Simulation summary

PBEsol+D3(BJ) predicts that monoclinic In2TeSSe (space group Cc, #9) (remark: doubtful: it relaxed to a cell whose proportions differ from the given one's by over 8%) has a hole effective mass (harmonic mean over directions) of 0.463 m_e.

hybrid DFT (HSE06) gives cubic BiPd4Mn4Sb3 (space group P-43m, #215) a spin polarisation near the Fermi level of 22.39 % and a max. atomic spin moment ms of 4.494 Bohr magnetons.

DFT (PBEsol) gives tetragonal AlGa2ZnCa (space group I-4m2, #119) ((001)-plane biaxial strain: +3%, cell clamped out of plane) a lowest optical-branch frequency at the BZ center (negative for an imaginary mode) of 70.70 cm⁻¹.

DFT (PBEsol) gives cubic GaAuHf (space group F-43m, #216) a hole effective mass (harmonic mean over directions) of 0.713 m_e, a GH of 55.65 GPa, a Young's modulus (Voigt–Reuss–Hill average) of 147.0 GPa, an elastic stiffness constant C11 of 186.4 GPa and an elastic stiffness constant C12 of 111.6 GPa.

DFT (r2SCAN) gives tetragonal Mg2Li2SbAs (space group P4mm, #99) an effective mass of electrons of 0.34 m_e.

rVV10 gives NbHgI4 (space group C2/m) a V/N of 37.2 Å³/atom.

hybrid DFT (HSE06) gives GeSi2 (space group P-3m1) a calculated band-gap energy of 1.11 eV.

DFT (r2SCAN) gives cubic MgO2 ((001)-plane biaxial strain: -1.5%, cell clamped out of plane) a lowest optical-branch frequency at the BZ center (negative for an imaginary mode) of 224.5 cm⁻¹, an ε∞ (isotropic average) of 2.854 and a n_avg (long-wavelength limit, mean over directions) of 1.690.

MS-B86bl gives monoclinic GaCuSeS (space group Cc, #9) a V/N of 20.5 Å³/atom.

DFT (LDA) gives CsAg2YCl6 (space group R-3) a V/N of 29.9 Å³/atom.

DFT (PBEsol) predicts that orthorhombic Hf2PbBaO6 (space group Imm2, #44) (remark: without LO-TO splitting) has a highest phonon wavenumber at q = 0 (without LO–TO splitting) of 806 cm⁻¹.

TM gives tetragonal Co5Rh (space group P4/mmm, #123) (remark: doubtful: it includes the strain energy of another functional's geometry) an enthalpy of formation of 0.05 eV atom⁻¹.